We ran r2SCAN molecular dynamics on one impact of a neutral 50 eV Ar atom on Br/Si(100)-(2×1) (two Br per dimer, one on each atom) (incident at 0° to the surface normal, trajectory 0.93 Å from Br (height 2.1 Å above the top) and 0.70 Å from a top-level Si, 0 K slab, depth zero at the host's highest atom and increasing inward) (remark: one trajectory, not a mean) and found that its distance from the projectile to the nearest atom at 0.8 fs is 3.84 Å, its distance from the projectile to the nearest atom at 5 fs is 3.21 Å, its distance from the projectile to the nearest atom at 9.2 fs is 2.59 Å, its distance from the projectile to the nearest atom at 13.5 fs is 2.01 Å, its distance from the projectile to the nearest atom at 18.2 fs is 1.56 Å and its distance from the projectile to the nearest atom at 20.4 fs is 1.50 Å.